Calculations on the loss of one H atom from adsorbed CH3NCH to the Mo(321) surface, leaving CH3NC* and H* with harmonic transition-state theory on rev-vdW-DF2 (remark: this method missed its lab check on barriers) yield a log₁₀ of the forward rate constant kf (s⁻¹) at 200 °C of 9.2, a log₁₀ of the forward rate constant kf (s⁻¹) at 300 °C of 9.9, a log₁₀ of the forward rate constant kf (s⁻¹) at 400 °C of 10.5 and a log10 of the reverse rate coefficient in s⁻¹ per surface site at 300 °C, for unit coverages of the reacting species of 4.9.
Calculations on the reaction Ru(C6H6)(chd)* → Ru(cyclo[CH2CHCHCHCHCH])(C6H6)* + H* on Ru(0001) precovered with 5.0 O per nm² (1.59 nm² cell, chd: 1,3-cyclohexadiene) with harmonic transition-state theory on r2SCAN+rVV10//rev-vdW-DF2 (remark: the same calculation in rev-vdW-DF2 missed its lab check on clean surfaces' barriers; may be too fast, as any rise to the separated fragments isn't counted) yield a log₁₀ of the forward rate constant kf (s⁻¹) at 200 °C of -1.3, a log₁₀ of the forward rate constant kf (s⁻¹) at 300 °C of 1.1 and a log₁₀ of the forward rate constant kf (s⁻¹) at 400 °C of 2.8.
With harmonic transition-state theory on rev-vdW-DF2, we obtain for the reaction C6H6* → CHCHCHCHCHCH* on Rh(111) (remark: this method missed its lab check on barriers) a log₁₀ of the forward rate constant kf (s⁻¹) at 200 °C of -1.5, a log₁₀ of the forward rate constant kf (s⁻¹) at 300 °C of 1.1, a log₁₀ of the forward rate constant kf (s⁻¹) at 400 °C of 3.0, a 300 °C reverse rate constant, log10(k/s⁻¹) of 7.8 and a reactive sticking coefficient at 300 °C (log10) of 0.0.
Calculations on the reaction Al(CH3)3* → Al(CH3)2* + CH3* on Al/Ni-terminated NiAl(110) precovered with 3.7 (Cp) per nm² (1.64 nm² cell) with harmonic transition-state theory on RPBE//rev-vdW-DF2 (remark: it may split as it lands; the barrier may be too high, as the path starts above the reactants' lowest state; the saddle has no imaginary mode on a rigid slab; the saddle is mainly another motion than the bond's breaking; may be too fast, as any rise to the separated fragments isn't counted; the reactant is unbound in this method, so this means little) yield a log₁₀ of the forward rate constant kf (s⁻¹) at 200 °C of -9.5, a log₁₀ of the forward rate constant kf (s⁻¹) at 300 °C of -6.1 and a log₁₀ of the forward rate constant kf (s⁻¹) at 400 °C of -3.7.
With harmonic transition-state theory on r2SCAN+rVV10//rev-vdW-DF2, we obtain for the loss of one H atom from adsorbed SiH2F to the Ir(111) surface, leaving SiHF* and H* (remark: the same calculation in rev-vdW-DF2 missed its lab check on barriers; the saddle is mainly another motion than the bond's breaking) a log₁₀ of the forward rate constant kf (s⁻¹) at 200 °C of 12.1, a log₁₀ of the forward rate constant kf (s⁻¹) at 300 °C of 12.1, a log₁₀ of the forward rate constant kf (s⁻¹) at 400 °C of 12.1 and a log10 of the reverse rate coefficient in s⁻¹ per surface site at 300 °C, for unit coverages of the reacting species of 1.3.